DFT results

Task: estimate the r2SCAN result for a Ga atom (bonded to 5 O; to 4 O without the defect; 3.24 Å from the defect) at an O vacancy (charge +2; the missing O was bonded to 1 In and 2 Ga; nearest metals In at 2.4 Å, Ga at 2.5 Å, Ga at 2.6 Å, Ga at 2.8 Å and Ga at 3.2 Å) in In-Ga-O in the amorphous phase (In:Ga at. ratio 1:2) (remark: such values missed their lab check; a learned potential made the glass; includes a lasting rearrangement of the glass).
Answer: quadrupole coupling C_Q of ⁷¹Ga 22.6 MHz and field-gradient asymmetry η 0.77

Q: What does r²SCAN with semicore states give for a Ga atom (bonded to 5 O at 1.82 to 2.20 Å) in am-Ga<sub>2</sub>O<sub>3</sub> (quenched structure 8, no defects) (remark: such values missed their lab check; a learned potential made the glass)?
A: The quadrupole coupling C_Q of ⁷¹Ga is -28.4 MHz.

Task: estimate the HSE06 on r²SCAN geometries result for a Ga atom (bonded to 4 O; 3.45 Å from the defect) at interstitial H (charge -1; as a hydroxyl; nearest metals Zn at 2.7 Å, In at 2.7 Å, In at 3.1 Å, Zn at 3.2 Å and Ga at 3.3 Å) in amorphous In-Ga-Zn oxide (In:Ga:Zn = 1:4:1) (remark: such values missed their lab check; a learned potential made the glass; metals trap two of the electrons, and in HSE06 such forms are almost never as stable as charge +1).
Answer: quadrupole coupling C_Q of ⁷¹Ga -14.4 MHz

Task: estimate the r2SCAN result for a Ga atom (bonded to 4 O; 3.51 Å from the defect) at an O vacancy (charge +2; the missing O was bonded to 2 Ga and 1 Zn; nearest metals Ga at 1.8 Å, Zn at 2.3 Å, Ga at 2.4 Å, Ga at 3.1 Å and Ga at 3.1 Å) in amorphous Ga-Zn oxide (Ga:Zn = 2:1) (remark: such values missed their lab check; a learned potential made the glass).
Answer: quadrupole coupling C_Q of ⁷¹Ga 26.8 MHz and field-gradient asymmetry η 0.66

Task: estimate the HSE06 on r²SCAN geometries result for a Ga atom (bonded to 4 O; 2.92 Å from the defect) at an O vacancy holding two H (charge 0; as two H on metals; the missing O was bonded to 3 Ga; nearest metals Ga at 1.7 Å, Ga at 1.9 Å, Ga at 2.0 Å, Ga at 3.2 Å and Zn at 3.2 Å) in Ga-Zn-O in the amorphous phase (Ga:Zn at. ratio 5:1) (remark: such values missed their lab check; a learned potential made the glass; includes a lasting rearrangement of the glass).
Answer: quadrupole coupling C_Q of ⁷¹Ga 27.4 MHz

Q: What does r2SCAN give for a Ga atom (bonded to 4 O; 2.70 Å from the defect) at interstitial H (charge -1; as a hydroxyl; nearest metals Ga at 2.3 Å, Zn at 2.6 Å, In at 2.7 Å, Ga at 2.7 Å and Ga at 3.0 Å) in amorphous InGaZnO_x (In/Ga/Zn molar ratio 3/2/1) (remark: such values missed their lab check; a learned potential made the glass; it may ionize in a larger cell; metals trap two of the electrons, and in HSE06 such forms are almost never as stable as charge +1; the sign means little, as η is near 1)?
A: The quadrupole coupling C_Q of ⁷¹Ga is 14.2 MHz and the field-gradient asymmetry η is 0.90.

Q: What does LAK on r²SCAN geometries give for a Ga atom (bonded to 4 O at 1.82 to 1.85 Å) (the higher in coupling of 2 such) in amorphous In-Ga-Zn oxide (In:Ga:Zn = 1:2:1) (defect-free, quenched sample 6) (remark: such values missed their lab check; a learned potential made the glass)?
A: The quadrupole coupling C_Q of ⁷¹Ga is 18.4 MHz.

Task: estimate the HSE06 on r²SCAN geometries result for a Ga atom (bonded to 6 O; to 5 O without the defect; 3.89 Å from the defect) at an O vacancy holding one H (charge -1; as H on metal; the missing O was bonded to 2 In and 2 Ga; nearest metals Ga at 1.8 Å, In at 2.4 Å, Ga at 2.5 Å, In at 3.1 Å and In at 3.3 Å) in amorphous InGaZnO_x (In/Ga/Zn molar ratio 2/3/1) (remark: such values missed their lab check; a learned potential made the glass; it may ionize in a larger cell; metals trap two of the electrons, and in HSE06 such forms are almost never as stable as charge +1).
Answer: quadrupole coupling C_Q of ⁷¹Ga 11.1 MHz

Q: What does r2SCAN give for a Ga atom (bonded to 4 O; 3.83 Å from the defect) at an O vacancy (charge +2; the missing O was bonded to 1 Ga and 3 Zn; nearest metals Zn at 2.2 Å, Zn at 2.3 Å, Zn at 2.3 Å, Ga at 2.7 Å and Zn at 3.2 Å) in amorphous InGaZnO_x (In/Ga/Zn molar ratio 1/1/2) (remark: such values missed their lab check; a learned potential made the glass; the sign means little, as η is near 1)?
A: The quadrupole coupling C_Q of ⁷¹Ga is -18.4 MHz and the field-gradient asymmetry η is 0.93.

Q: What does LAK on r²SCAN geometries give for a Ga atom (bonded to 4 O; 3.05 Å from the defect) at an O vacancy (charge +2; the missing O was bonded to 4 Zn; nearest metals Zn at 1.8 Å, Zn at 2.1 Å, Zn at 2.4 Å, Zn at 2.5 Å and Ga at 3.0 Å) in Ga-Zn-O in the amorphous phase (Ga:Zn at. ratio 1:1) (remark: such values missed their lab check; a learned potential made the glass)?
A: The quadrupole coupling C_Q of ⁷¹Ga is -10.8 MHz.

Task: estimate the r2SCAN result for a Ga atom (bonded to 4 O; 3.34 Å from the defect) at an O vacancy (charge +2; the missing O was bonded to 1 In and 2 Ga; nearest metals Ga at 2.2 Å, In at 2.3 Å, Ga at 2.7 Å, Ga at 2.9 Å and Ga at 3.3 Å) in In-Ga-O in the amorphous phase (In:Ga at. ratio 1:5) (remark: such values missed their lab check; a learned potential made the glass).
Answer: quadrupole coupling C_Q of ⁷¹Ga 10.9 MHz and field-gradient asymmetry η 0.85